Simulation summary

## V at the Mo(110)/TiN(111) coincidence interface with Ti-terminated TiN, solute at the most open of the Mo sites, 0.98 nm² of interface per solute, matching 14:13 surface unit cells, rotated 0.8°, TiN at 0.2% and -2.7% strain
r²SCAN results
remark: not checked against measurements; an idealized interface, with no sites tried inside the TiN
energy change on moving the solute from a substitutional site in bulk Mo to the segregation site: 0.30 eV

## Pt at the Σ3 (111)[1-10] symmetric tilt grain boundary of bcc Mo, area per solute atom of 0.69 nm²
GGA-PBEsol results
remark: the same calculation in r2SCAN missed its lab check
solute segregation energy to the lowest-energy site from a substitutional site in bulk Mo (negative if bound): -1.34 eV

## Ru segregated to the coincidence interface between Mo(110) and N-terminated wurtzite AlN(000-1), solute occupying the most compressed Mo site, one per 0.84 nm², surface cells matched 6:5, rotated by 19.5°, AlN strained 1.4% and -0.6%
r²SCAN results
remark: not checked against measurements; an idealized interface, with no sites tried inside the AlN
energy change on moving the solute from a substitutional site in bulk Mo to the segregation site: -0.34 eV

## Zn at the Mo(110)/TaN(0001) coincidence interface with Ta-terminated WC-type TaN, solute occupying the most compressed Mo site, one per 1.05 nm², surface cells matched 15:14, rotated by 0.4°, TaN strained 1.4% and -0.7%
r²SCAN results
remark: not checked against measurements; an idealized interface, with no sites tried inside the TaN
energy change on moving the solute from a substitutional site in bulk Mo to the segregation site: 0.23 eV